crystal & space group & system & theory & work function φ [eV] \\
\hline
Sc4ZrNi5 & P4/mmm & (101) surface, 12.2 Å film & PBEsol & 3.80 \\